{"compound": "BaSr₂ZrAl₂O₉", "space_group": "P-3m1", "system": "-1% biaxial strain in the (0001) plane", "method": "r2SCAN+SOC", "average DOS within approximately ±0.4 eV of the Fermi level [states/eV per atom]": 0.615, "strain energy Es [meV/atom]": 2.412, "average in-plane stress (tensile positive) [GPa]": -3.148}
{"compound": "MgPt3Se8", "space_group": "R-3m", "method": "PBEsol", "average DOS within approximately ±0.4 eV of the Fermi level [states/eV per atom]": 0.447}